First-principles data

TaSiC2(11-20) surface [P63mc, no. 186], d_slab = 4.8 Å by PBEsol -> surface energy γ 2.0 J/m^2
B2AsSb [R3m, no. 160], neutral boron self-interstitial, 28-atom cell, μ_i = μ_i(pure element) by revPBE+D3(BJ) (remark: doubtful: it includes the strain energy of another functional's geometry) -> defect formation energy 3.1 eV